Simulation summary

O_i point defect near the interface of a-HfO2 on a-In3GaZn2O8 (depth 1.4 Å in a-HfO2 from interface 2, q = 0: 2 Hf and 1 O neighbours, q = -2: 2 Hf and 1 Zn neighbours) was studied in HSE06 (remark: one site in one model; a metastable level; the defect moves or rebonds away from this site; not converged with the cell's size; this method missed its lab check; includes rebonding), where its unrelaxed trap level (-1 → -2, initial-state geometry) above the valence band top of amorphous In3GaZn2O8 equals 2.57 eV, its reorganisation energy released in charge state -2 after vertical charge transition from -1 equals 1.51 eV, its unrelaxed trap level (-2 → -1, initial-state geometry) above the valence band top of amorphous In3GaZn2O8 equals 0.24 eV, its reorganisation energy released in charge state -1 after vertical charge transition from -2 equals 0.82 eV and its offset ΔQ of the potential energy minima in the configuration coordinate diagram, -1/-2 equals 6.7 amu^½ Å.